{"formula": "RhCrV2Ta2", "sg": "Cm, no. 8", "xc": "PBEsol", "formation enthalpy [eV per atom]": -0.15}
{"formula": "Ruddlesden-Popper MoSr2O4", "xc": "PBEsol", "formation enthalpy [eV per atom]": -2.61}
{"formula": "Zn7MgO8", "sg": "Cm, no. 8", "xc": "PBEsol", "formation enthalpy [eV per atom]": -1.64}
{"formula": "MoZr2Hg", "sg": "P4/mmm, no. 123", "xc": "WC", "remark": "doubtful: it includes the strain energy of another functional's geometry", "formation enthalpy [eV per atom]": -0.32}
{"formula": "Mg2Mn2S3Se", "sg": "R3m", "xc": "HSE06", "remark": "not the ground state", "formation enthalpy [eV per atom]": -1.31}
{"formula": "PbAgLiSe2", "sg": "P2/c, no. 13", "xc": "PET-OMat-S (machine-learned potential)", "formation enthalpy [eV per atom]": -0.56}
{"formula": "ZrPt2", "sg": "Immm", "xc": "SOGGA", "formation enthalpy [eV per atom]": -0.96}
{"formula": "AgNbS3", "sg": "P21/m", "xc": "HSE06+D3(BJ)", "remark": "doubtful: it includes the strain energy of another functional's geometry", "formation enthalpy [eV per atom]": -0.78}
{"formula": "LaIn3", "sg": "Pm-3m", "xc": "WC", "formation enthalpy [eV per atom]": -0.50, "expt.": "formation enthalpy = -49.94 kcal/mol, or -0.5414 eV/atom (AuCu3 type, 298 K, DTA)"}
{"formula": "ZnLi2GeS4", "sg": "I-42m, no. 121", "xc": "SevenNet-l3i5 (machine-learned potential)", "formation enthalpy [eV per atom]": -0.89}
{"formula": "Sr4SnS5", "sg": "I4/m", "xc": "MS-PBEl", "remark": "doubtful: it includes the strain energy of another functional's geometry", "formation enthalpy [eV per atom]": -1.83}
{"formula": "IrVSe4", "sg": "C2/m, no. 12", "xc": "N12", "remark": "doubtful: it includes the strain energy of another functional's geometry", "formation enthalpy [eV per atom]": -0.34}